{"formula": "Zn6HfO8", "sg": "Fm-3m, no. 225", "xc": "WC", "remark": "doubtful: it includes the strain energy of another functional's geometry", "E_f [eV atom⁻¹]": -1.9}
{"formula": "Ba2SrCu3O6", "sg": "C2/m, no. 12", "xc": "r2SCAN meta-GGA", "remark": "doubtful: the average over energy may be far from the value at the Fermi level itself, and can even change the other way", "DOS within ~0.4 eV of E_F [states/eV per atom]": 0.197}
{"formula": "RbCd3ZnPAs2", "sg": "Pmm2, no. 25", "xc": "LAK", "V/N [Å3/atom]": 27}
{"formula": "Ta2As3P", "sg": "P1", "xc": "GAM", "V/N [Å3/atom]": 17}
{"formula": "TiNb3C2N2", "sg": "P4/mmm, no. 123", "xc": "rev-vdW-DF2", "calculated band-gap energy [eV]": 0.0}
{"formula": "tellurobismuthite (Bi2Te3)", "case": "+3% strain along [11-20], no Poisson relaxation", "xc": "GFN1-xTB (tight binding)", "lowest ω_opt(Γ) (< 0 if imaginary) [cm⁻¹]": 42.81}
{"formula": "TiMoCu", "sg": "P4/nmm", "case": "-0.75% biaxial strain in the (100) plane", "xc": "HSE06 hybrid DFT", "DOS within ~0.2 eV of E_F [states/eV per atom]": 0.378}
{"formula": "K2PbSTe", "sg": "P2_1/m, no. 11", "case": "shear strain of +2.4% between the [100] and [010] directions", "xc": "DFT (PBEsol)", "static ε_r": 10}
{"formula": "Sc4Ir2Au", "sg": "R-3m", "xc": "MACE-MPA-0 (machine-learned potential)", "remark": "without LO-TO splitting", "highest phonon wavenumber at q = 0 (without LO–TO splitting) [cm⁻¹]": 230}
{"formula": "Ca4ZnIn", "sg": "P4/mmm", "xc": "HSE06 hybrid DFT", "calculated band-gap energy [eV]": 0.0}
{"formula": "TiSi5C6", "sg": "P3m1, no. 156", "xc": "PET-MAD-S 1.6 (machine-learned potential)", "lowest ω_opt(Γ) (< 0 if imaginary) [cm⁻¹]": 106.2}
{"formula": "SrPtPdZn", "sg": "R3m, no. 160", "xc": "DFT (PBEsol)", "DOS within ~0.2 eV of E_F [states/eV per atom]": 0.319, "mean magnitude of the group velocity on the Fermi surface [10⁵ m/s]": 6.833}